First-principles data

| Crystal | System | Theory | Remark | O K-edge absorption onset shift relative to the same atom without the defect [eV] | Defect-induced shift of the same atom's O K-edge absorption centroid [eV] |
|---|---|---|---|---|---|
| a-InGaZnO$_{4}$ (cooling rate 3 K/ps) | O atom (neighbours Ga at 1.84 Å (which has 4 O), Zn at 1.94 Å (4 O), In at 2.14 Å (6 O); 3.08 Å from the defect) at an O vacancy (charge +2; the missing O was bonded to 1 Ga and 2 Zn; nearest metals Ga at 2.0 Å, Zn at 2.1 Å, Zn at 2.7 Å, Ga at 3.1 Å and Ga at 3.1 Å) | r2SCAN with half a core hole | such values missed their lab check; a learned potential made the glass; the structure isn't a minimum in HSE06; includes a lasting rearrangement of the glass | -0.36 | -0.10 |